Sm2SiO4Se (Pbcm): calculated and measured properties

Density
- calculated, r2SCAN: 6.6 g/cm³
- measured: 6.595 g/cm³ (orthorhombic, calculated from X-ray cell)